First-principles data

PET-OMAD-S (machine-learned potential) run on tetragonal indium [I4/mmm, tetragonal], (100)-oriented surface, 16.8-Å-thick slab (remark: doubtful) finished: surface energy = 0.48 J/m²; vs measured: In (I4/mmm): mean surface energy = 0.63 J/m² (generally measured just below melting point)
EAM (force field) run on Ta [Im-3m], (001) surface, 9.8 Å film finished: surface energy = 2.03 J/m²; vs measured: Ta (Im-3m): mean surface energy = 2.5 J/m² (solid-vapor, at the melting point)
LAK run on orthorhombic LuSc2N3 [Immm, orthorhombic], (010)-oriented surface, 9.2-Å-thick slab (remark: doubtful: it includes the strain energy of another functional's geometry) finished: surface energy = 1.26 J/m²
PBEsol run on orthorhombic ThCoGa4 [Cmcm, orthorhombic], (110)-oriented surface, 4.0-Å-thick slab finished: surface energy = 1.39 J/m²
MACE-MPA-0 (machine-learned potential) run on orthorhombic iron orthoniobate [Cmmm, orthorhombic], (100)-oriented surface, 13.0-Å-thick slab (remark: not the ground state) finished: surface energy = 1.14 J/m²
r2SCAN run on orthorhombic Ga3PAs2 [Imm2, orthorhombic], (010)-oriented surface, 12.0-Å-thick slab (remark: doubtful: it includes the strain energy of another functional's geometry) finished: surface energy = 0.72 J/m²
r2SCAN run on wurtzite AlN [P63mc], (10-10) surface, 13.5 Å film (remark: doubtful: it includes the strain energy of another functional's geometry) finished: surface energy = 2.38 J/m²
MACE-MPA-0+D3(BJ) (machine-learned potential) run on MgZnO2 [C2/m], (010) surface, 6.0 Å film finished: surface energy = 2.13 J/m²
LDA run on trigonal NiCoS2 [P-3m1, trigonal], (10-10)-oriented surface, 11.6-Å-thick slab (remark: doubtful: it includes the strain energy of another functional's geometry) finished: surface energy = 0.77 J/m²
PBEsol run on hexagonal palladium silicide, (10-10)-oriented surface, 22.4-Å-thick slab finished: surface energy = 1.71 J/m²
PBE run on Pt2GeSi [Pmc21], (010) surface, 12.2 Å film finished: surface energy = 1.60 J/m²
r2SCAN+rVV10 run on rhombohedral CsLuS2 [R-3m, rhombohedral], (11-20)-oriented surface, 7.9-Å-thick slab (remark: doubtful: it includes the strain energy of another functional's geometry) finished: surface energy = 0.67 J/m²